Crystal & System & Method & Remark & Result \\
\hline
bare m-HfO$_2$($\bar{1}$11) surface & C atom (bonded to 3 H and C; one of 6 alike) of intact adsorbed SiH2(NHtBu)2, coverage 0.76 per nm² & HSE06 ΔSCF on r2SCAN+rVV10 geometries & not checked against measurements; at best metastable, as a reacted form is lower & core-level C 1s binding-energy shift (relative to C bonded to 3 H and C in gaseous SiH2(NHtBu)2) -0.19 eV \\
SiO$_2$ on polar 4H-SiC surfaces & C atom (bonded to 1 N at 1.58 Å and 3 Si at 1.90 to 2.04 Å; bonded to the added N; 1.3 Å into the 4H-SiC from the interface at the Si face (0001) of 4H-SiC) at a Si dangling bond (backed by three C) with N in place of the Si (charge 0; 1.1 Å into the 4H-SiC from the interface at the Si face (0001) of 4H-SiC) in a stack & r2SCAN ΔSCF on HSE06 geometries & atoms' shifts narrowly missed their lab check; one small model of the interface & C 1s BE shift vs. the same atom without the defect 1.39 eV \\
bare (100)-oriented germanium surface with asymmetric dimers in a primitive (2×2) pattern & C atom (bonded to H and 2 C; one of 3 alike) of intact adsorbed pyridine, coverage 0.78 per nm² & HSE06 ΔSCF on r2SCAN+rVV10 geometries & not checked against measurements; less sure, as electrons probably drifted into a level that the hole pulls down & C 1s core-level shift with respect to C with H and 2 C neighbors in free pyridine, mean over 3 such atoms -0.39 eV \\
α-cristobalite-type SiO$_2$(101) with a surface chlorine concentration of 4.9 × 10¹⁸ atoms m⁻² & C atom (in CH3; bonded to 3 H, and to Si of the surface) of reacted AlMe3 (split into C2H6AlCl (with Cl from the slab, with no bond to the surface) and CH3 (on Si)), coverage 0.61 per nm² & HSE06 ΔSCF on r2SCAN+rVV10 geometries & not checked against measurements; other products may be lower & shift in C 1s binding energy from that of C bonded to 3 H and Al in gaseous trimethylaluminum (TMA) 0.23 eV \\
chlorinated rutile TiO2(110), with 2.6 terminal Cl and 2.6 bridging Cl per nm² & C atom (bonded to 3 H and O) of intact adsorbed MeOH, coverage 0.87 per nm² & PBEsol ΔSCF on r2SCAN+rVV10 geometries & not checked against measurements & C 1s binding energy shift relative to C bonded to 3 H and O in gas-phase methanol -0.07 eV \\
clean β-Si$_3$N$_4$(0001) surface & C atom (in C4H10AlO; bonded to H, O and 2 C) of the adsorbed product of the step AlMe2(OiPr) → AlMe(OiPr)* + Me*, coverage 0.67 per nm² & HSE06 ΔSCF on r2SCAN+rVV10 geometries & not checked against measurements; the surface is metastable, as it has a lower form; the product may have lower forms & C 1s BE shift from gas-phase DMAI (reference atom: C bonded to H, O and 2 C) 0.66 eV \\
amorphous Al2O3 with 7.2 OH per nm² & C atom (bonded to 2 H, N and C; one of 4 alike) of intact adsorbed Hf(NEtMe)4, coverage 0.45 per nm² & PBEsol ΔSCF on r2SCAN+rVV10 geometries & not checked against measurements; one small patch, and a learned potential made the glass; the surface is metastable, as it has a lower form; at best metastable, as a reacted form is lower & C 1s core-level shift with respect to C bound to 2 H, N and C in gaseous TEMAH -0.28 eV \\